First-principles data

HSE06 predicts that YSc2InN4(100) in I-4m2, no. 119 (t_film = 11.6 Å) has a calculated band gap of 2.0 eV.
r²SCAN+SOC gives a zinc substitutional on aluminum (Zn_Al) (site 3 of 5) in NiCuAl5 in R3m, no. 160 (substitution level 1/20) a density of states within about 0.4 eV of the Fermi level of 0.358 states/eV per atom.
PBEsol gives HfO2(100) in Pca21, no. 29 (t_film = 7.8 Å) an ionization energy of 7.2 eV.
PBE predicts that LaZn2Pt3 in Cmmm, no. 65 (remark: doubtful: it includes the strain energy of another functional's geometry) has an energy of mixing from LaZn5 and LaPt5 in the P6/mmm structure of -218.4 meV/atom.